## CoPtNi2Al2 (P4mm)
HSE06 results
density of states within about 0.4 eV of the Fermi level: 0.324 states/eV per atom
spin polarisation near the Fermi level: -7.38 %
largest spin moment on one atom: 1.945 μB

## Sc₃PdGa₂ (P4/mmm)
r²SCAN+D3(BJ) results
density of states within about 0.4 eV of the Fermi level: 0.500 states/eV per atom

## AuCu3-type UAl₃, neutral interstitial H atom, 32-atom simulation cell
PBEsol results
density of states within about 0.4 eV of the Fermi level: 1.355 states/eV per atom
net spin moment of the cell: 0.000 μB
largest spin moment on one atom: 1.878 μB

## LaCoC (P4₂/mmc), neutral C vacancy, 24-atom simulation cell
r²SCAN+rVV10 results
remark: doubtful
density of states within about 0.4 eV of the Fermi level: 0.528 states/eV per atom